DFT results

DFT-r2SCAN predicts that MnAg2BaO6 (P2_1) has a formation energy per atom of -1.35 eV/atom.
DFT-r2SCAN predicts that CrV7Si3BO16 (R3m) has a formation energy per atom of -2.54 eV/atom.
r2SCAN+rVV10 gives IrBa3O5 (Pnnm) a formation energy per atom of -2.36 eV/atom.
DFT-HSE06 gives La2MgSnO6 (P21/c) a formation energy per atom of -2.89 eV/atom.